First-principles data

[r²SCAN] monoclinic NaBiSiS4 in P2_1/c: unsigned quadrupole coupling constant (QCC) of Bi = 135 MHz, frequency of the uppermost Bi NQR line = 21.0 MHz, electric field gradient (EFG) Vzz at silicon nuclei = -1.51 ×10²¹ V/m², EFG asymmetry parameter η at the Si site = 0.88
[r²SCAN] tetragonal MoCoGa in I4mm: unsigned quadrupole coupling constant (QCC) of Co = 4.95 MHz, frequency of the uppermost Co NQR line = 1.06 MHz, electric field gradient (EFG) Vzz at gallium nuclei = -4.25 ×10²¹ V/m², EFG asymmetry parameter η at the Ga site = 0.00, unsigned quadrupole coupling constant (QCC) of Ga = 17.6 MHz, frequency of the uppermost Ga NQR line = 8.78 MHz
[r²SCAN] monoclinic LaCuMgSe3 in P2_1/m: unsigned quadrupole coupling constant (QCC) of Cu = 6.17 MHz, frequency of the uppermost Cu NQR line = 3.12 MHz, electric field gradient (EFG) Vzz at magnesium nuclei = -0.52 ×10²¹ V/m², EFG asymmetry parameter η at the Mg site = 0.32, unsigned quadrupole coupling constant (QCC) of Mg = 2.50 MHz, frequency of the uppermost Mg NQR line = 0.736 MHz
[r2SCAN+rVV10] rhombohedral GaSn2Bi in R3m: unsigned quadrupole coupling constant (QCC) of Bi = 217 MHz, frequency of the uppermost Bi NQR line = 36.2 MHz
[r²SCAN] tetragonal Hf2TiPtN in P4/mmm: unsigned quadrupole coupling constant (QCC) of Ti = 56.1 MHz, frequency of the uppermost Ti NQR line = 12.0 MHz, electric field gradient (EFG) Vzz at nitrogen nuclei = -0.28 ×10²¹ V/m², EFG asymmetry parameter η at the N site = 0.00, unsigned quadrupole coupling constant (QCC) of N = 0.138 MHz, frequency of the uppermost N NQR line = 0.104 MHz
[r2SCAN+rVV10] rhombohedral Ca2BiAt in R-3m: unsigned quadrupole coupling constant (QCC) of Bi = 110 MHz, frequency of the uppermost Bi NQR line = 18.3 MHz, electric field gradient (EFG) Vzz at astatine nuclei = -6.82 ×10²¹ V/m², EFG asymmetry parameter η at the At site = 0.00
[r2SCAN+rVV10] monoclinic La2NI2Br in C2/m: unsigned quadrupole coupling constant (QCC) of Br = 55.2 MHz, frequency of the uppermost Br NQR line = 27.7 MHz
[r²SCAN] In2BP3O12 in P63/m: unsigned quadrupole coupling constant (QCC) of B = 2.34 MHz, frequency of the uppermost B NQR line = 1.17 MHz, electric field gradient (EFG) Vzz at phosphorus nuclei = 3.77 ×10²¹ V/m², EFG asymmetry parameter η at the P site = 0.52
[r²SCAN] NbV2Ga in P4/mmm: unsigned quadrupole coupling constant (QCC) of V = 4.78 MHz, frequency of the uppermost V NQR line = 0.975 MHz, electric field gradient (EFG) Vzz at gallium nuclei = 4.37 ×10²¹ V/m², EFG asymmetry parameter η at the Ga site = 0.00, unsigned quadrupole coupling constant (QCC) of Ga = 18.1 MHz, frequency of the uppermost Ga NQR line = 9.03 MHz
[r2SCAN+U] monoclinic SrLaMnTiO6 in P2/c: unsigned quadrupole coupling constant (QCC) of Ti = 8.39 MHz, frequency of the uppermost Ti NQR line = 1.62 MHz
[r²SCAN] hexagonal Ba5Ta2O9Cl2 in P6_3/mmc: unsigned quadrupole coupling constant (QCC) of Cl = 0.877 MHz, frequency of the uppermost Cl NQR line = 0.439 MHz
[r²SCAN] tetragonal Fe2CoZnN in P4/mmm: unsigned quadrupole coupling constant (QCC) of N = 0.314 MHz, frequency of the uppermost N NQR line = 0.236 MHz
[r²SCAN] monoclinic Na2SrCdF6 in P2_1/c: unsigned quadrupole coupling constant (QCC) of Sr = 57.2 MHz, frequency of the uppermost Sr NQR line = 8.88 MHz, electric field gradient (EFG) Vzz at cadmium nuclei = -4.30 ×10²¹ V/m², EFG asymmetry parameter η at the Cd site = 0.60
[r2SCAN+U] monoclinic Cs2KU2Si4O14 in P2/m: unsigned quadrupole coupling constant (QCC) of K = 1.94 MHz, frequency of the uppermost K NQR line = 0.971 MHz, electric field gradient (EFG) Vzz at silicon nuclei = 2.37 ×10²¹ V/m², EFG asymmetry parameter η at the Si site = 0.96
[r²SCAN] Ca2LuReO6 in P21/c: unsigned quadrupole coupling constant (QCC) of Lu = 899 MHz, frequency of the uppermost Lu NQR line = 184 MHz, electric field gradient (EFG) Vzz at rhenium nuclei = -20.3 ×10²¹ V/m², EFG asymmetry parameter η at the Re site = 0.18, unsigned quadrupole coupling constant (QCC) of Re = 954 MHz, frequency of the uppermost Re NQR line = 284 MHz
[r²SCAN] orthorhombic SrPdAg in Cmcm: unsigned quadrupole coupling constant (QCC) of Pd = 132 MHz, frequency of the uppermost Pd NQR line = 36.1 MHz, electric field gradient (EFG) Vzz at silver nuclei = 12.1 ×10²¹ V/m², EFG asymmetry parameter η at the Ag site = 0.19